Compound  Symmetry  System  Functional  Remark  Result
ScVNO  R3m, No. 160  (11-20)-oriented surface, 4.5 Å thick film  GGA-PBEsol  doubtful  average DOS within approximately ±0.2 eV of the Fermi level 0.654 states/eV per atom
MnCoNi2  F-43m  (110) surface, 5.9 Å film  GGA-PBEsol  -  calculated band gap 0.00 eV
NiAl₂  P-3m1, No. 164  -  PET-OMat-S (machine-learned potential)  -  mean atomic volume 13.8 A^3/atom
ordered Zr₀.₅Ti₀.₅Si  Pmn2₁, No. 31  (100)-oriented surface, 7.5 Å thick film  GGA-PBEsol  -  work function φ 3.79 eV
MoReSe4  Pmma  sheet, 1 layer  GGA-PBE  -  work function φ 4.28 eV
TaMoSe₄  Cm, No. 8  sheet, layer count 2  LDA  -  work function φ 5.76 eV
ordered Hf₀.₅Ti₀.₅N  Pmmn, No. 59  (010)-oriented surface, 6.6 Å thick film  GGA-PBE  -  nearest-neighbor distance averaged over all atoms 2.128 Å; vertical distance between the film's topmost and bottommost nuclei 4.550 Å; shortest interatomic distance d_min 2.012 Å
ordered GaTe₀.₅Se₀.₅  R3m, No. 160  -  PBE+D3(BJ)  -  lattice parameter a 3.938 Å; length of lattice vector c 24.18 Å; ρ 5.306 g/cm^3; nearest-neighbor distance averaged over all atoms 2.517 Å; average interlayer distance d 8.061 Å
ordered HfS₀.₂₅Se₁.₅Te₀.₂₅  Pm, No. 6  Br_Se defect (site 4 of 6), 1 of 12 replaced  PBE+D3(BJ)  -  lattice parameter a 6.428 Å; b-axis length 3.701 Å; length of lattice vector c 12.40 Å; mean distance between the dopant and its 3 nearest neighbours 2.788 Å; relative variation of the volume per atom 0.126 %
lithia  R-3m, No. 166  N_O defect, 12.5% N doping, +2% biaxial strain in the (111) plane  r²SCAN  -  total magnetization of the cell 1 μB; maximum site-projected spin moment 0.551 μB
W2Ti2C3Si  P-3m1  Nb substituting for W (3-fold site), 8.33% Nb  GGA-PBEsol  -  average DOS within approximately ±0.4 eV of the Fermi level 0.409 states/eV per atom
zinc metasilicate  R32, No. 155  -  LDA  -  calculated maximum bandgap in the neighbourhood of the Fermi energy 3.243 eV; calculated electronic gap between occupied and empty levels 3.243 eV